Computed values

N on O's site next to N on O's site in rhombohedral LaAlO3 (R-3c) (in its lowest form at each charge) was studied in DFT (r2SCAN) (remark: rough, as the host's stress is far from linear; the supercell may bias an open shell's anisotropy; not checked against measurements), where its slope of defect formation energy vs. (001) biaxial tensile strain, charge state +2, Fermi level at VBM equals -248 meV/%, its rate of change of the formation energy with uniaxial-stress tensile strain along [100], q = +2, Fermi energy at the valence band edge, lowest value over orientations equals -74 meV/% and its maximum strain derivative of the defect formation energy over orientations, uniaxial tension along [100], charge state +2, Fermi level at the VBM equals -23 meV/%.

Within hybrid DFT (HSE06), the Sc_Mg-Ti_Mg associate in magnesium oxide (MgO) (Fm-3m) (most stable configuration of each charge state) (remark: the pair may not be bound; the supercell may bias an open shell's anisotropy; not checked against measurements) is found to have a lowest (most negative or least positive) strain derivative of the formation energy among defect orientations, (001) biaxial tension, charge state +2, Fermi level at the valence band maximum of -130 meV/%, a (dE_f/dε_∥)_max over orientations, (001) biaxial strain, tension positive, q = +2, EF = E_VBM of -103 meV/%, a rate of change of the formation energy with uniaxial-stress tensile strain along [110], q = +2, Fermi energy at the valence band edge, lowest value over orientations of -66 meV/% and a maximum strain derivative of the defect formation energy over orientations, uniaxial tension along [110], charge state +2, Fermi level at the VBM of -49 meV/%.